Calculated properties

Q: What does DFT-HSE06 give for a lanthanum substitutional on zirconium next to a silicon substitutional on zirconium in monoclinic zirconium dioxide (charge 0, spin 1/2, about C1 symmetry, nucleus: Zr with 7 O at 2.08 to 2.27 Å, 2.27 Å from the atom with the most spin) (remark: a lower, rearranged state exists; the isotropic part is numerically unsure by about 3 MHz; the isotropic part lacks core polarization)?
A: The ⁹¹Zr hyperfine interaction tensor eigenvalue closest to zero is 9.75 MHz, the ⁹¹Zr principal hyperfine coupling constant of intermediate magnitude is 10.6 MHz and the A(⁹¹Zr) principal value (largest in magnitude) is 11.2 MHz.

Task: estimate the DFT-HSE06 result for C on O's site next to Sc on Hf's site in HfZrO4 (space group Pc) (polar orthorhombic phase, Hf and Zr in alternate (001) planes, charge +2, spin 1/2, on the O site with 1 Hf and 2 Zr at a mean 2.11 Å, about C1 symmetry, nucleus: Zr with 6 O at 2.02 to 2.35 Å and 1 C at 2.22 Å, 2.22 Å from the atom with the most spin) (remark: the isotropic part is numerically unsure by about 3 MHz; the isotropic part lacks core polarization).
Answer: ⁹¹Zr hyperfine interaction tensor eigenvalue closest to zero 7.98 MHz, ⁹¹Zr principal hyperfine coupling constant of intermediate magnitude 13.1 MHz and A(⁹¹Zr) principal value (largest in magnitude) -22.6 MHz